Computed values

[r2SCAN meta-GGA] low-density non-crystalline InGaZnO4 (mass density 4.75 g/cm³), Ga atom (bonded to 4 O; 2.86 Å from the defect) at interstitial H (charge -1; as a hydroxyl; nearest metals Ga at 2.5 Å, Zn at 2.5 Å, Ga at 2.9 Å, Zn at 2.9 Å and Zn at 3.2 Å) (remark: such values missed their lab check; a learned potential made the glass; metals trap two of the electrons, and in HSE06 such forms are almost never as stable as charge +1; includes a lasting rearrangement of the glass): NQCC C_Q for Ga-71 = 17.5 MHz, electric field gradient asymmetry parameter = 0.89